DFT results

Crystal, Symmetry, Functional, Result
Ra₂CmSbO₆, "Fm3̄m, #225", r²SCAN, electric field gradient (EFG) V_zz at radium nuclei 0.00 ×10²¹ V/m²; electric field gradient (EFG) V_zz at antimony nuclei 0.011 ×10²¹ V/m²; EFG asymmetry parameter η at the Sb site 0.01; magnitude of the Sb quadrupole coupling constant 0.143 MHz; highest-frequency Sb NQR line 0.043 MHz; electric field gradient (EFG) V_zz at oxygen nuclei 7.12 ×10²¹ V/m²
Ba2H2BrCl, P4mm, r²SCAN, electric field gradient (EFG) V_zz at hydrogen nuclei -0.013 ×10²¹ V/m²; EFG asymmetry parameter η at the H site 0.27; magnitude of the H quadrupole coupling constant 0.0009 MHz; highest-frequency H NQR line 0.0007 MHz; electric field gradient (EFG) V_zz at bromine nuclei -1.36 ×10²¹ V/m²; EFG asymmetry parameter η at the Br site 0.00
Mn4CoGaN2, P-6m2, r²SCAN, electric field gradient (EFG) V_zz at cobalt nuclei -4.80 ×10²¹ V/m²; EFG asymmetry parameter η at the Co site 0.96; magnitude of the Co quadrupole coupling constant 48.7 MHz; highest-frequency Co NQR line 9.40 MHz; electric field gradient (EFG) V_zz at gallium nuclei -11.3 ×10²¹ V/m²; EFG asymmetry parameter η at the Ga site 0.25
Al8 Cr4 Y1, "I4/mmm, #139", r²SCAN, electric field gradient (EFG) V_zz at yttrium nuclei 4.84 ×10²¹ V/m²; EFG asymmetry parameter η at the Y site 0.00; electric field gradient (EFG) V_zz at chromium nuclei -3.18 ×10²¹ V/m²; EFG asymmetry parameter η at the Cr site 0.22; magnitude of the Cr quadrupole coupling constant 11.5 MHz; highest-frequency Cr NQR line 5.81 MHz
KAcSeS, R3m, r²SCAN+rVV10, electric field gradient (EFG) V_zz at potassium nuclei -0.57 ×10²¹ V/m²; EFG asymmetry parameter η at the K site 0.00; magnitude of the K quadrupole coupling constant 0.832 MHz; highest-frequency K NQR line 0.416 MHz; electric field gradient (EFG) V_zz at actinium nuclei 11.8 ×10²¹ V/m²; EFG asymmetry parameter η at the Ac site 0.00
Au1 La2 Pd1 Zn4, "Amm2, #38", r²SCAN, electric field gradient (EFG) V_zz at palladium nuclei 16.1 ×10²¹ V/m²; EFG asymmetry parameter η at the Pd site 0.07; magnitude of the Pd quadrupole coupling constant 256 MHz; highest-frequency Pd NQR line 76.8 MHz
C1 Ru2 Si1 Y1, "Cmcm, #63", r²SCAN, electric field gradient (EFG) V_zz at silicon nuclei 1.84 ×10²¹ V/m²; EFG asymmetry parameter η at the Si site 0.32; electric field gradient (EFG) V_zz at carbon nuclei -2.86 ×10²¹ V/m²; EFG asymmetry parameter η at the C site 0.29
K3NaHg2F9, P-3m1, r²SCAN, electric field gradient (EFG) V_zz at sodium nuclei -0.17 ×10²¹ V/m²; EFG asymmetry parameter η at the Na site 0.00; magnitude of the Na quadrupole coupling constant 0.423 MHz; highest-frequency Na NQR line 0.212 MHz